Calculated properties

Mo(110)-(2×1)-O (θ = 1/2, 3-fold hollow sites), C atom (bonded to H, 2 C and Ru; one of 4 alike) of intact adsorbed tricarbonyl(1,3-cyclohexadiene)ruthenium, coverage 0.89 per nm² by RPBE ΔSCF on r2SCAN+rVV10 geometries (remark: its lab check passed, but had no case like this; at best metastable, as a reacted form is lower) => C 1s core-electron binding energy (CEBE) from E_F on a scale anchored to one measured line 284.51 eV
amorphous SiO2 surface at a coverage of 4.1 F atoms per nm², C atom (in C4H8O; bonded to H, O and C, and to O of the surface) of reacted butanal (inserted into a surface Si-O bond), coverage 0.69 per nm² by HSE06 ΔSCF on r2SCAN+rVV10 geometries (remark: its lab check passed, but had no case like this; one small patch, and a learned potential made the glass; the surface is metastable, as it has a lower form; other products may be lower) => C 1s core-electron binding energy (CEBE) from the adsorbate-free substrate's vacuum level on a scale anchored to one measured line 294.33 eV
hydroxylated α-Al2O3(0001), with 15.3 bridging OH per nm², C atom (in C8H24N4Ta; bonded to 3 H and N; one of 8 alike) of the adsorbed product of the step O-H* + Ta(NMe2)5 → O-Ta(NMe2)4* + HNMe2, coverage 0.73 per nm² by r2SCAN ΔSCF on r2SCAN+rVV10 geometries (remark: its lab check passed, but had no case like this; the product may have lower forms) => C 1s core-electron binding energy (CEBE) from the adsorbate-free substrate's vacuum level on a scale anchored to one measured line 289.44 eV
(0001) face of ruthenium with 25% of its hcp hollows filled by oxygen in a 2×2 superstructure, C atom (bonded to 2 C, and to 2 Ru of the surface; one of 2 alike) of intact adsorbed 3-hexyne, coverage 0.99 per nm² by RPBE ΔSCF on r2SCAN+rVV10 geometries (remark: its lab check passed, but had no case like this) => C 1s core-electron binding energy (CEBE) from E_F on a scale anchored to one measured line 283.61 eV